Computed values

Formula & Symmetry & Case & Functional & Remark & Result & lab value \\
\hline
C54 TiSi2 & Fddd & W substituting for Si, 1 in 24 & r2SCAN+SOC & doubtful: it includes the strain energy of another functional's geometry & energy of substitution 2.01 eV & - \\
LaBaPSe & R3m & - & r2SCAN & - & bulk modulus K 54 GPa & - \\
(110) CuPt$_{2}$Co$_{2}$ surface & Imm2 & 8.5 Å film & SOGGA & - & workfunction 5.25 eV & - \\
(110) Ni$_{5}$Sc$_{4}$Ca surface & P4/mmm & 9.0 Å film & PBEsol & - & workfunction 3.35 eV & - \\
Pt$_{5}$MgP & P4/mmm & selenium at the phosphorus position, 1 in 4 & HSE06 & doubtful: it includes the strain energy of another functional's geometry & energy of substitution 2.02 eV & - \\
Zn$_{2}$TiHf$_{7}$Ge$_{2}$C$_{4}$ & Aem2 & far pair & PBEsol & - & density of electronic states g(E) within roughly 0.4 eV on either side of the Fermi level 0.449 states/eV per atom; pair interaction energy E$_{int}$ (negative values indicate attraction) 0.032 eV & - \\
IrSbP & P2$_{1}$/c & - & r2SCAN & doubtful & orientationally averaged effective hole mass (harmonic average) 0.320 m₀ & - \\
ZrAgScS$_{4}$ & Imma & - & PET-OMat-S (machine-learned potential) & - & formation energy per atom -1.40 eV per atom & - \\
(010) Ge$_{3}$Se$_{2}$Te surface & P2$_{1}$/m & 10.1 Å film & LDA & doubtful: it includes the strain energy of another functional's geometry & E$_{surf}$ 0.45 J m⁻² & - \\
Y6GaSn2 & P-62m & (10-10) surface, 7.1 Å film & HSE06 & - & workfunction 3.08 eV & - \\
(100) GaCuPt$_{4}$ surface & C2/m & 11.0 Å film & HSE06 & - & density of electronic states g(E) within roughly 0.2 eV on either side of the Fermi level 0.405 states/eV per atom & - \\
CdRb$_{2}$Ge & Cmcm & silicon at the germanium position, 1 in 8 & LDA & - & calculated E$_{LUMO}$ − E$_{HOMO}$ 0.115 eV & - \\
BaSi2 & Pnma & Pd substituting for Si (site 3 of 3), 1 in 16 & PBEsol & - & calculated widest DOS gap near the Fermi level E$_{F}$ 0.341 eV; calculated E$_{LUMO}$ − E$_{HOMO}$ 0.055 eV & undoped BaSi2 (orthorhombic BaSi2 type, Pnma): band gap = 1.3 eV (300 K, indirect) \\
cinnabar-type HgSe & P3$_{2}$21 & tin at the mercury position, 1 in 12 & DD-RSH-CAM & - & calculated widest DOS gap near the Fermi level E$_{F}$ 0.718 eV; calculated E$_{LUMO}$ − E$_{HOMO}$ 0.718 eV & undoped HgSe (F-43m): band gap = 0.0 eV (zero-gap material) \\
CuSrF$_{4}$ & I4/mcm & lithium at the copper position, 1 in 4 & r2SCAN & doubtful & net μ$_{spin}$ per cell 2 μB & - \\
GaInAsSb & P$\bar{4}$m2 & neutral interstitial copper, 32-atom cell & mBEEF & - & calculated E$_{LUMO}$ − E$_{HOMO}$ 0.000 eV & - \\
(100) HfSbTe surface & Immm & 7.7 Å film & HSE06 & - & density of electronic states g(E) within roughly 0.2 eV on either side of the Fermi level 0.263 states/eV per atom & - \\
(11$\bar{2}$0) NbTaN surface & P$\bar{3}$m1 & 9.3 Å film & mBEEF & - & workfunction 3.63 eV & - \\
MoBaF$_{6}$ & R$\bar{3}$ & vanadium at the molybdenum position, 1 in 4 & r2SCAN & doubtful: the run may have ended in a false, metastable or unconverged electronic or spin state & energy of substitution -2.83 eV & - \\
HfZr3Sb2As2 & P3m1 & neutral Sb interstitial, 32-atom cell & r2SCAN & - & density of electronic states g(E) within roughly 0.4 eV on either side of the Fermi level 0.385 states/eV per atom & - \\
La3Au4Sn2 & C2/m & (010) surface, 4.7 Å film & r2SCAN+SOC & - & workfunction 4.06 eV & - \\
TiHf$_{5}$C$_{6}$ & P$\bar{3}$m1 & neutral interstitial boron, 36-atom cell, from the pure elements & HSE06 & doubtful: it includes the strain energy of another functional's geometry & energy of formation 1.23 eV & - \\
Sc$_{3}$CF$_{3}$ & R$\bar{3}$ & sheet, 2 layers & rVV10 & - & workfunction 3.63 eV & - \\
CdZn$_{7}$Hf$_{4}$Y$_{4}$ & I4/mmm & middle pair & HSE06 & doubtful: it includes the strain energy of another functional's geometry & pair interaction energy E$_{int}$ (negative values indicate attraction) -0.059 eV & - \\